Relaxed structures from a DFT study of Ru(Me-amd)2(CO)2 adsorbed on Al-terminated RuAl(100) precovered with 4.3 C2H5 per nm²

They can include metastable forms and reference structures, such as a clean host or a free molecule. Learned potentials proposed many of the starting structures, and made any amorphous part.

A slab (Al72C24H53N4O2Ru55), relaxed in rev-vdW-DF2 with the first 72 atoms held:
210
Lattice="12.6974 0 0 0 12.6974 0 0 0 32.5" pbc="T T F"
Al 0 0 6
Al 4.233 0 6
Al 8.465 0 6
Al 2.116 2.116 6
Al 6.349 2.116 6
Al 10.581 2.116 6
Al 0 4.233 6
Al 4.233 4.233 6
Al 8.465 4.233 6
Al 2.116 6.349 6
Al 6.349 6.349 6
Al 10.581 6.349 6
Al 0 8.465 6
Al 4.233 8.465 6
Al 8.465 8.465 6
Al 2.116 10.581 6
Al 6.349 10.581 6
Al 10.581 10.581 6
Ru 2.116 0 7.496
Ru 6.349 0 7.496
Ru 10.581 0 7.496
Ru 0 2.116 7.496
Ru 4.233 2.116 7.496
Ru 8.465 2.116 7.496
Ru 2.116 4.233 7.496
Ru 6.349 4.233 7.496
Ru 10.581 4.233 7.496
Ru 0 6.349 7.496
Ru 4.233 6.349 7.496
Ru 8.465 6.349 7.496
Ru 2.116 8.465 7.496
Ru 6.349 8.465 7.496
Ru 10.581 8.465 7.496
Ru 0 10.581 7.496
Ru 4.233 10.581 7.496
Ru 8.465 10.581 7.496
Al 0 0 8.993
Al 4.233 0 8.993
Al 8.465 0 8.993
Al 2.116 2.116 8.993
Al 6.349 2.116 8.993
Al 10.581 2.116 8.993
Al 0 4.233 8.993
Al 4.233 4.233 8.993
Al 8.465 4.233 8.993
Al 2.116 6.349 8.993
Al 6.349 6.349 8.993
Al 10.581 6.349 8.993
Al 0 8.465 8.993
Al 4.233 8.465 8.993
Al 8.465 8.465 8.993
Al 2.116 10.581 8.993
Al 6.349 10.581 8.993
Al 10.581 10.581 8.993
Ru 2.116 0 10.489
Ru 6.349 0 10.489
Ru 10.581 0 10.489
Ru 0 2.116 10.489
Ru 4.233 2.116 10.489
Ru 8.465 2.116 10.489
Ru 2.116 4.233 10.489
Ru 6.349 4.233 10.489
Ru 10.581 4.233 10.489
Ru 0 6.349 10.489
Ru 4.233 6.349 10.489
Ru 8.465 6.349 10.489
Ru 2.116 8.465 10.489
Ru 6.349 8.465 10.489
Ru 10.581 8.465 10.489
Ru 0 10.581 10.489
Ru 4.233 10.581 10.489
Ru 8.465 10.581 10.489
Al 4.234 4.236 11.946
Al 4.232 12.692 11.947
Al 8.471 0.003 11.956
Al 12.692 0.003 11.96
Al 2.116 2.115 11.986
Al 6.357 2.121 11.975
Al 10.582 2.113 11.984
Al 8.469 4.236 11.961
Al 12.691 4.229 11.953
Al 6.353 6.344 11.989
Al 10.575 6.349 11.995
Al 2.115 6.36 11.992
Al 0.006 8.468 11.96
Al 4.228 8.467 11.957
Al 8.465 8.459 11.958
Al 2.107 10.576 11.99
Al 6.347 10.578 11.964
Al 10.587 10.581 11.985
Ru 2.12 0.005 13.501
Ru 6.349 0.028 13.502
Ru 0.014 2.114 13.529
Ru 4.247 2.112 13.486
Ru 8.453 2.114 13.527
Ru 2.117 4.233 13.487
Ru 6.35 4.229 13.497
Ru 10.579 4.242 13.521
Ru 0.005 6.352 13.499
Ru 4.224 6.356 13.499
Ru 8.462 6.352 13.541
Ru 6.347 8.433 13.515
Ru 2.12 8.469 13.545
Ru 10.579 8.463 13.512
Ru 4.2 10.58 13.51
Ru 8.491 10.579 13.508
Ru 12.695 10.584 13.514
Ru 10.578 12.685 13.536
Al 4.233 0.004 14.741
Al 0.009 4.239 14.737
Al 4.231 4.233 14.714
Al -0.001 8.463 14.75
Al 6.346 10.581 14.719
Al 0.008 -0.001 14.752
Al 8.458 4.236 14.757
Al 4.233 8.463 14.771
Al 8.463 8.462 14.766
Al 8.456 12.691 14.762
Al 10.575 2.12 14.853
Al 2.167 2.123 15.01
Al 6.339 2.144 15.041
Al 2.116 6.328 15.045
Al 6.324 6.308 15.04
Al 10.599 6.358 15.037
Al 10.601 10.563 15.041
Al 2.084 10.607 15.052
O 10.451 2.121 16.949
C 2.308 2.242 17.018
C 6.003 6.234 17.04
C 10.792 6.224 17.048
C 6.39 2.145 17.059
C 2.05 6.141 17.062
H 9.162 8.666 17.05
C 10.518 10.396 17.06
C 2.024 10.922 17.059
H 5.223 5.463 17.196
H 11.682 5.581 17.201
H 4.658 7.962 17.173
H 1.425 11.847 17.194
H 2.952 3.111 17.259
H 0.363 3.206 17.3
H 1.363 5.3 17.275
H 3.963 11.916 17.321
H 7.935 0.61 17.375
H 2.849 1.359 17.408
H 5.374 2.364 17.439
H 7.01 3.004 17.384
H 9.2 4.743 17.373
H 3.038 5.795 17.421
H 11.445 9.887 17.39
H 8.368 10.213 17.437
H 11.082 7.208 17.464
H 0.667 7.791 17.489
H 1.436 10.124 17.546
H 10.553 11.403 17.518
H 6.274 12.692 17.475
H 0.363 1.468 17.623
H 6.889 5.843 17.564
H 6.331 8.318 17.639
C 9.299 9.638 17.581
C 6.908 0.867 17.718
C 0.971 2.384 17.731
C 5.551 7.539 17.689
H 3.997 10.185 17.676
C 9.605 5.671 17.831
H 8.775 6.392 17.849
H 2.368 8.172 17.799
C 3.37 11.089 17.765
C 1.619 7.367 17.865
C 10.483 1.951 18.122
H 5.249 7.43 18.747
H 9.351 9.36 18.65
H 6.959 0.938 18.818
H 1.058 2.59 18.809
H 3.282 11.322 18.842
H 9.84 5.418 18.881
H 1.462 7.154 18.94
H 12.173 4.681 19.038
H 1.417 12.695 19.417
H 8.083 11.755 19.538
Ru 10.555 1.772 19.947
N 12.101 0.307 20.007
H 12.558 10.336 20.026
C 8.933 2.702 20.13
C 12.334 4.611 20.119
N 9.992 12.464 20.065
C 11.239 12.011 20.207
C 0.812 0.236 20.309
O 7.923 3.243 20.284
H 0.728 4.645 20.287
H 10.857 9.889 20.276
C 8.777 11.766 20.393
N 11.735 3.391 20.613
H 11.881 5.51 20.576
C 11.635 10.607 20.558
H 1.153 1.216 20.679
H 8.971 10.724 20.689
H 1.038 12.185 21.088
H 8.257 12.262 21.233
H 11.822 10.506 21.639
C 11.778 2.97 21.871
N 10.962 1.925 22.034
H 0.384 4.507 22.636
H 11.887 0.291 23.035
C 12.639 3.555 22.951
C 11.041 1.002 23.134
H 10.117 0.409 23.182
H 0.76 2.863 23.207
H 12.053 3.724 23.866
H 11.155 1.522 24.101

A slab (Al72C24H53N4O2Ru55), relaxed in rev-vdW-DF2 with the first 72 atoms held:
210
Lattice="12.6974 0 0 0 12.6974 0 0 0 32.5" pbc="T T F"
Al 0 0 6
Al 4.233 0 6
Al 8.465 0 6
Al 2.116 2.116 6
Al 6.349 2.116 6
Al 10.581 2.116 6
Al 0 4.233 6
Al 4.233 4.233 6
Al 8.465 4.233 6
Al 2.116 6.349 6
Al 6.349 6.349 6
Al 10.581 6.349 6
Al 0 8.465 6
Al 4.233 8.465 6
Al 8.465 8.465 6
Al 2.116 10.581 6
Al 6.349 10.581 6
Al 10.581 10.581 6
Ru 2.116 0 7.496
Ru 6.349 0 7.496
Ru 10.581 0 7.496
Ru 0 2.116 7.496
Ru 4.233 2.116 7.496
Ru 8.465 2.116 7.496
Ru 2.116 4.233 7.496
Ru 6.349 4.233 7.496
Ru 10.581 4.233 7.496
Ru 0 6.349 7.496
Ru 4.233 6.349 7.496
Ru 8.465 6.349 7.496
Ru 2.116 8.465 7.496
Ru 6.349 8.465 7.496
Ru 10.581 8.465 7.496
Ru 0 10.581 7.496
Ru 4.233 10.581 7.496
Ru 8.465 10.581 7.496
Al 0 0 8.993
Al 4.233 0 8.993
Al 8.465 0 8.993
Al 2.116 2.116 8.993
Al 6.349 2.116 8.993
Al 10.581 2.116 8.993
Al 0 4.233 8.993
Al 4.233 4.233 8.993
Al 8.465 4.233 8.993
Al 2.116 6.349 8.993
Al 6.349 6.349 8.993
Al 10.581 6.349 8.993
Al 0 8.465 8.993
Al 4.233 8.465 8.993
Al 8.465 8.465 8.993
Al 2.116 10.581 8.993
Al 6.349 10.581 8.993
Al 10.581 10.581 8.993
Ru 2.116 0 10.489
Ru 6.349 0 10.489
Ru 10.581 0 10.489
Ru 0 2.116 10.489
Ru 4.233 2.116 10.489
Ru 8.465 2.116 10.489
Ru 2.116 4.233 10.489
Ru 6.349 4.233 10.489
Ru 10.581 4.233 10.489
Ru 0 6.349 10.489
Ru 4.233 6.349 10.489
Ru 8.465 6.349 10.489
Ru 2.116 8.465 10.489
Ru 6.349 8.465 10.489
Ru 10.581 8.465 10.489
Ru 0 10.581 10.489
Ru 4.233 10.581 10.489
Ru 8.465 10.581 10.489
Al 8.451 8.462 11.948
Al 0.011 0.015 11.979
Al 4.232 0.025 11.987
Al 8.461 0 11.953
Al 2.112 2.137 11.981
Al 6.332 2.101 11.968
Al 10.583 2.118 11.975
Al 4.195 4.225 11.987
Al 8.464 4.242 11.957
Al 12.691 4.228 11.988
Al 2.126 6.342 11.974
Al 6.353 6.348 11.972
Al 10.593 6.335 12.004
Al 4.25 8.473 11.96
Al 12.695 8.451 11.953
Al 2.128 10.585 11.951
Al 6.359 10.554 11.989
Al 10.588 10.588 11.967
Ru 2.131 0.006 13.482
Ru 8.47 2.127 13.461
Ru 12.641 2.121 13.539
Ru 6.284 4.224 13.501
Ru 10.608 4.218 13.54
Ru 4.281 6.332 13.508
Ru 8.439 6.351 13.488
Ru 2.124 8.452 13.465
Ru 10.576 8.476 13.468
Ru 4.288 10.613 13.524
Ru 8.487 10.576 13.47
Ru 12.675 10.607 13.499
Ru 6.313 12.662 13.516
Ru 10.62 12.691 13.502
Ru 4.239 2.152 13.589
Ru 2.068 4.282 13.554
Ru 0.02 6.31 13.557
Ru 6.359 8.425 13.567
Al 8.47 0.002 14.704
Al 2.075 2.127 14.74
Al 8.464 4.246 14.716
Al 4.239 8.479 14.739
Al 12.681 8.469 14.713
Al 2.124 10.581 14.702
Al 6.386 2.057 14.802
Al 8.488 8.465 14.756
Al 2.199 6.409 14.927
Al 0.03 0.001 15.019
Al 10.513 2.074 15.045
Al 4.113 4.315 15.019
Al 10.563 6.363 14.969
Al 6.437 10.583 15.04
Al 10.578 10.595 15.026
Al 4.214 0.004 15.06
Al 12.626 4.19 15.116
Al 6.357 6.234 15.096
H 9.368 8.541 16.734
H 2.093 1.348 16.797
O 6.438 2.358 16.767
H 1.709 8.511 16.819
H 8.604 12.129 16.799
C 10.233 6.55 16.944
N 2.601 6.625 16.865
C 0.351 0.069 17.015
C 10.366 1.831 17.041
H 0.195 5.68 17.002
C 6.935 10.701 17.014
H 2.488 10.979 17.04
H 3.97 2.519 17.13
C 6.368 3.526 17.065
C 0.166 4.58 17.097
N 3.823 4.622 17.07
H 8.167 7.249 17.078
H 11.807 8.634 17.054
C 10.67 10.513 17.056
C 4.137 12.437 17.081
H 10.275 0.748 17.215
H 1.222 4.294 17.223
H 7.548 9.813 17.247
H 4.084 10.256 17.239
H 0.61 2.206 17.272
H 9.896 5.56 17.279
C 9.192 7.597 17.296
H 0.87 11.849 17.326
H 7.075 0.159 17.366
C 1.169 1.273 17.414
H 11.351 2.102 17.437
H 8.982 3.506 17.361
H 10.821 11.53 17.44
C 7.696 11.954 17.427
H 11.162 6.742 17.502
H 0.066 10.069 17.474
H 9.7 10.207 17.472
C 3.48 11.131 17.521
H 5.165 12.467 17.466
H 12.111 0.086 17.579
H 3.63 0.573 17.582
C 3.058 5.643 17.621
C 1.951 7.737 17.559
H 5.418 8.52 17.626
C 11.773 9.605 17.591
Ru 6.013 5.16 17.702
H 6.05 10.619 17.657
C 9.283 2.549 17.833
C 3.636 3.327 17.79
H 8.377 1.938 17.914
H 2.578 3.165 18.022
H 1.016 7.429 18.058
H 11.025 4.296 18.274
H 2.615 8.194 18.309
C 12.11 4.247 18.39
H 9.194 7.921 18.354
H 8.115 11.908 18.45
H 1.54 1.253 18.457
C 7.665 5.357 18.521
H 3.283 11.072 18.609
H 4.217 3.274 18.72
C 5.515 8.299 18.698
H 11.66 9.345 18.661
H 12.351 3.245 18.775
H 9.595 2.8 18.861
N 5.439 6.875 18.874
H 6.479 8.727 19.03
H 1.591 5.435 19.149
C 2.675 5.601 19.073
H 12.354 4.957 19.203
H 4.708 8.842 19.227
O 8.533 5.411 19.287
H 2.892 6.565 19.547
H 3.206 4.829 19.629
N 5.496 4.968 19.975
C 5.495 6.29 20.076
H 5.555 3.06 20.813
C 5.882 4.085 21.049
H 6.979 4.055 21.197
H 5.004 7.996 21.298
C 5.581 7.064 21.359
H 6.63 7.34 21.561
H 5.423 4.362 22.015
H 5.218 6.477 22.211

A slab (Al72C24H53N4O2Ru55), relaxed in rev-vdW-DF2 with the first 72 atoms held:
210
Lattice="12.6974 0 0 0 12.6974 0 0 0 32.5" pbc="T T F"
Al 0 0 6
Al 4.233 0 6
Al 8.465 0 6
Al 2.116 2.116 6
Al 6.349 2.116 6
Al 10.581 2.116 6
Al 0 4.233 6
Al 4.233 4.233 6
Al 8.465 4.233 6
Al 2.116 6.349 6
Al 6.349 6.349 6
Al 10.581 6.349 6
Al 0 8.465 6
Al 4.233 8.465 6
Al 8.465 8.465 6
Al 2.116 10.581 6
Al 6.349 10.581 6
Al 10.581 10.581 6
Ru 2.116 0 7.496
Ru 6.349 0 7.496
Ru 10.581 0 7.496
Ru 0 2.116 7.496
Ru 4.233 2.116 7.496
Ru 8.465 2.116 7.496
Ru 2.116 4.233 7.496
Ru 6.349 4.233 7.496
Ru 10.581 4.233 7.496
Ru 0 6.349 7.496
Ru 4.233 6.349 7.496
Ru 8.465 6.349 7.496
Ru 2.116 8.465 7.496
Ru 6.349 8.465 7.496
Ru 10.581 8.465 7.496
Ru 0 10.581 7.496
Ru 4.233 10.581 7.496
Ru 8.465 10.581 7.496
Al 0 0 8.993
Al 4.233 0 8.993
Al 8.465 0 8.993
Al 2.116 2.116 8.993
Al 6.349 2.116 8.993
Al 10.581 2.116 8.993
Al 0 4.233 8.993
Al 4.233 4.233 8.993
Al 8.465 4.233 8.993
Al 2.116 6.349 8.993
Al 6.349 6.349 8.993
Al 10.581 6.349 8.993
Al 0 8.465 8.993
Al 4.233 8.465 8.993
Al 8.465 8.465 8.993
Al 2.116 10.581 8.993
Al 6.349 10.581 8.993
Al 10.581 10.581 8.993
Ru 2.116 0 10.489
Ru 6.349 0 10.489
Ru 10.581 0 10.489
Ru 0 2.116 10.489
Ru 4.233 2.116 10.489
Ru 8.465 2.116 10.489
Ru 2.116 4.233 10.489
Ru 6.349 4.233 10.489
Ru 10.581 4.233 10.489
Ru 0 6.349 10.489
Ru 4.233 6.349 10.489
Ru 8.465 6.349 10.489
Ru 2.116 8.465 10.489
Ru 6.349 8.465 10.489
Ru 10.581 8.465 10.489
Ru 0 10.581 10.489
Ru 4.233 10.581 10.489
Ru 8.465 10.581 10.489
Al 4.239 0.002 11.955
Al 8.461 0.003 11.958
Al 2.117 2.113 11.97
Al 6.346 2.116 11.997
Al 10.58 2.112 11.976
Al 4.237 4.229 11.95
Al 8.463 4.228 11.955
Al 12.694 4.24 11.956
Al 2.11 6.342 11.957
Al 6.355 6.355 11.985
Al 10.575 6.361 11.992
Al 4.237 8.465 11.952
Al 8.482 8.465 11.971
Al 12.689 8.466 11.972
Al 2.109 10.59 11.96
Al 6.354 10.584 11.988
Al 10.574 10.566 11.993
Al -0.001 12.689 11.96
Ru 2.119 0.03 13.501
Ru 6.345 0.004 13.528
Ru 0.016 2.117 13.529
Ru 4.226 2.12 13.516
Ru 8.449 2.117 13.534
Ru 2.114 4.2 13.488
Ru 6.346 4.24 13.511
Ru 10.586 4.234 13.498
Ru 4.261 6.349 13.498
Ru 8.461 6.351 13.502
Ru 12.661 6.384 13.53
Ru 2.095 8.466 13.483
Ru 6.351 8.469 13.527
Ru 12.662 10.543 13.537
Ru 4.258 10.579 13.503
Ru 8.458 10.578 13.505
Ru 10.584 12.685 13.503
Ru 10.632 8.463 13.58
Al 4.228 4.238 14.744
Al 8.466 4.24 14.738
Al 0.004 4.259 14.748
Al 2.116 6.33 14.712
Al 4.213 8.463 14.745
Al 2.118 10.6 14.725
Al 0.004 12.671 14.743
Al 8.461 12.689 14.747
Al 4.232 -0.001 14.754
Al 10.59 2.109 14.836
Al 8.489 8.464 14.753
Al 2.121 2.116 15.048
Al 6.316 2.129 15.047
Al 10.553 6.331 15.045
Al 6.369 6.359 15.048
Al 0.039 8.463 15.082
Al 6.36 10.579 15.055
Al 10.549 10.587 15.059
O 10.716 2.028 16.901
H 12.041 4.357 16.974
C 10.466 5.902 17.031
H 2.293 9.662 16.991
C 2.197 2.176 17.071
C 6.196 2.239 17.062
H 9.567 5.261 17.144
C 6.327 6.467 17.073
C 0.457 8.477 17.072
C 6.279 10.679 17.078
C 10.329 10.803 17.064
H 3.692 3.781 17.193
H 4.737 7.977 17.239
H 8.717 9.321 17.25
H 9.758 11.746 17.2
H 4.832 12.333 17.178
H 6.057 3.306 17.324
H 0.994 7.529 17.274
H 2.836 1.334 17.404
H 5.262 1.742 17.383
H 7.172 7.112 17.386
H 0.841 10.613 17.408
H 7.182 11.214 17.423
H 1.19 1.966 17.481
H 2.025 4.322 17.468
H 6.549 5.469 17.496
H 4.18 6.314 17.501
C 1.331 9.633 17.55
H 6.371 9.661 17.497
H 4.134 10.739 17.523
H 11.313 10.998 17.531
H 7.6 0.632 17.572
H 8.292 2.26 17.64
C 11.674 5.189 17.627
H 10.243 6.806 17.624
C 2.723 3.487 17.653
C 5.027 6.998 17.682
H 12.234 8.433 17.678
C 5.039 11.353 17.663
C 7.378 1.68 17.848
H 12.526 5.871 17.764
C 9.618 9.668 17.799
H 10.272 8.792 17.906
C 10.88 1.912 18.069
H 11.473 4.7 18.595
H 1.624 9.566 18.614
H 2.92 3.453 18.739
H 5.127 11.573 18.744
H 5.088 7.172 18.772
H 9.262 9.947 18.807
H 7.225 1.691 18.942
H 8.503 4.035 19.049
H 12.446 11.373 19.561
H 9.448 5.307 19.846
H 1.456 11.812 19.792
Ru 11.004 1.793 19.892
C 9.695 0.449 19.954
N 0.065 0.689 19.978
H 2.864 1.14 20.012
C 8.897 4.364 20.019
H 1.225 4.67 19.995
C 0.43 12.004 20.148
O 8.941 12.281 20.088
N 0.136 2.857 20.177
C 0.829 1.727 20.314
N 9.731 3.323 20.573
C 0.543 4.144 20.686
H 8.03 4.582 20.666
C 2.241 1.598 20.797
H 12.348 4.778 20.802
H 2.672 2.573 21.05
H 0.366 11.674 21.205
H 2.293 0.946 21.682
H 1.036 4.082 21.674
C 10.071 3.181 21.848
N 10.81 2.077 22.002
H 8.936 4.831 22.645
C 9.722 4.133 22.954
H 12.599 2.318 23.128
H 11.83 0.714 23.2
C 11.622 1.793 23.154
H 10.606 4.723 23.244
H 9.38 3.588 23.845
H 11.119 2.075 24.095

A slab (Al72C24H53N4O2Ru55), relaxed in rev-vdW-DF2 with the first 72 atoms held:
210
Lattice="12.6974 0 0 0 12.6974 0 0 0 32.5" pbc="T T F"
Al 0 0 6
Al 4.233 0 6
Al 8.465 0 6
Al 2.116 2.116 6
Al 6.349 2.116 6
Al 10.581 2.116 6
Al 0 4.233 6
Al 4.233 4.233 6
Al 8.465 4.233 6
Al 2.116 6.349 6
Al 6.349 6.349 6
Al 10.581 6.349 6
Al 0 8.465 6
Al 4.233 8.465 6
Al 8.465 8.465 6
Al 2.116 10.581 6
Al 6.349 10.581 6
Al 10.581 10.581 6
Ru 2.116 0 7.496
Ru 6.349 0 7.496
Ru 10.581 0 7.496
Ru 0 2.116 7.496
Ru 4.233 2.116 7.496
Ru 8.465 2.116 7.496
Ru 2.116 4.233 7.496
Ru 6.349 4.233 7.496
Ru 10.581 4.233 7.496
Ru 0 6.349 7.496
Ru 4.233 6.349 7.496
Ru 8.465 6.349 7.496
Ru 2.116 8.465 7.496
Ru 6.349 8.465 7.496
Ru 10.581 8.465 7.496
Ru 0 10.581 7.496
Ru 4.233 10.581 7.496
Ru 8.465 10.581 7.496
Al 0 0 8.993
Al 4.233 0 8.993
Al 8.465 0 8.993
Al 2.116 2.116 8.993
Al 6.349 2.116 8.993
Al 10.581 2.116 8.993
Al 0 4.233 8.993
Al 4.233 4.233 8.993
Al 8.465 4.233 8.993
Al 2.116 6.349 8.993
Al 6.349 6.349 8.993
Al 10.581 6.349 8.993
Al 0 8.465 8.993
Al 4.233 8.465 8.993
Al 8.465 8.465 8.993
Al 2.116 10.581 8.993
Al 6.349 10.581 8.993
Al 10.581 10.581 8.993
Ru 2.116 0 10.489
Ru 6.349 0 10.489
Ru 10.581 0 10.489
Ru 0 2.116 10.489
Ru 4.233 2.116 10.489
Ru 8.465 2.116 10.489
Ru 2.116 4.233 10.489
Ru 6.349 4.233 10.489
Ru 10.581 4.233 10.489
Ru 0 6.349 10.489
Ru 4.233 6.349 10.489
Ru 8.465 6.349 10.489
Ru 2.116 8.465 10.489
Ru 6.349 8.465 10.489
Ru 10.581 8.465 10.489
Ru 0 10.581 10.489
Ru 4.233 10.581 10.489
Ru 8.465 10.581 10.489
Al 4.226 8.46 11.946
Al 4.24 0.032 11.966
Al 12.671 0.009 11.969
Al 2.121 2.121 12.005
Al 6.336 2.111 11.982
Al 10.585 2.101 11.968
Al 0.02 4.247 11.972
Al 4.201 4.222 11.979
Al 8.463 4.227 11.953
Al 2.136 6.333 11.99
Al 6.353 6.339 11.951
Al 10.589 6.349 11.966
Al 0 8.46 11.955
Al 8.475 8.483 11.951
Al 2.115 10.572 11.977
Al 6.364 10.575 11.992
Al 10.589 10.597 11.993
Al 8.449 12.688 11.965
Ru 10.496 0.004 13.549
Ru 8.492 2.073 13.495
Ru 12.671 2.163 13.497
Ru 10.624 4.201 13.492
Ru 6.302 4.259 13.489
Ru 0.052 6.331 13.522
Ru 4.272 6.315 13.505
Ru 8.434 6.363 13.502
Ru 6.364 8.42 13.462
Ru 2.118 8.46 13.508
Ru 10.579 8.494 13.497
Ru 0.017 10.586 13.513
Ru 4.239 10.588 13.478
Ru 8.478 10.618 13.541
Ru 2.112 12.679 13.479
Ru 6.36 12.678 13.521
Ru 4.207 2.177 13.599
Ru 2.098 4.217 13.579
Al 4.238 0.013 14.745
Al 12.657 0.023 14.716
Al 8.493 4.222 14.665
Al 10.583 6.347 14.721
Al 4.248 8.455 14.695
Al 12.694 8.465 14.733
Al 6.385 2.137 14.788
Al 8.472 8.492 14.757
Al 2.028 2.045 15.024
Al -0.001 4.252 15.046
Al 4.154 4.29 15.035
Al 2.216 6.352 14.958
Al 6.343 10.516 14.975
Al 2.154 10.594 15.025
Al 10.563 2.107 15.066
Al 6.336 6.321 15.075
Al 10.608 10.608 15.054
Al 8.35 12.664 15.118
H 12.344 0.663 16.676
O 6.77 2.835 16.74
H 5.657 8.897 16.755
H 1.015 12.197 16.85
H 10.561 5.549 16.893
N 2.544 6.367 16.939
H 11.892 6.734 16.913
C 6.211 9.853 16.88
C 1.619 1.598 16.974
C 6.641 3.997 16.994
C 12.546 4.653 17.024
H 1.298 8.031 16.969
H 8.241 9.01 17.026
H 3.094 9.479 17.013
C 2.487 10.405 17.036
C 8.035 0.234 17.114
C 10.571 2.121 17.107
N 3.993 4.514 17.084
H 12.244 8.924 17.092
C 10.843 10.597 17.064
H 5.827 0.369 17.164
C 0.619 0.472 17.183
H 8.395 1.264 17.16
H 4.376 2.436 17.164
H 9.28 3.925 17.188
H 3.939 12.059 17.247
H 0.852 4.947 17.34
C 11.562 5.768 17.325
H 11.525 11.423 17.323
H 11.616 2.278 17.385
H 10.339 1.103 17.456
H 2.554 1.286 17.451
H 1.272 2.499 17.505
H 5.555 10.499 17.475
H 9.889 10.851 17.543
H 12.297 3.777 17.627
H 10.611 8.501 17.63
C 7.485 9.548 17.647
H 1.565 10.126 17.577
C 3.14 5.43 17.661
Ru 6.111 5.572 17.657
C 1.735 7.33 17.688
C 11.365 9.3 17.661
H 8.778 12.36 17.693
C 6.687 0.208 17.842
C 7.781 6.304 17.835
C 9.706 3.144 17.856
C 4.084 3.235 17.856
C 3.245 11.447 17.86
H 7.986 10.465 17.977
O 8.843 6.718 18.062
H 0.301 0.323 18.233
H 0.919 6.85 18.245
H 3.114 2.969 18.279
H 8.849 2.678 18.364
H 11.356 5.944 18.397
H 2.34 7.924 18.384
H 4.422 8.747 18.433
H 6.505 11.954 18.356
H 2.569 12.148 18.363
H 7.33 8.904 18.528
H 6.626 0.998 18.612
H 10.273 3.695 18.623
H 4.819 3.29 18.667
H 11.713 9.394 18.708
H 3.869 10.994 18.651
C 2.815 5.287 19.126
H 1.864 4.733 19.223
N 5.295 6.996 19.153
C 4.763 8.321 19.379
H 2.672 6.263 19.6
H 3.599 4.749 19.664
N 5.95 4.997 19.826
H 5.506 9.022 19.805
H 3.898 8.303 20.071
H 6.702 3.087 20.191
C 5.658 6.241 20.194
C 6.758 4.098 20.622
H 7.826 4.388 20.636
C 5.719 6.77 21.598
H 6.41 4.026 21.667
H 6.457 7.585 21.67
H 4.747 7.194 21.893
H 5.991 5.991 22.318
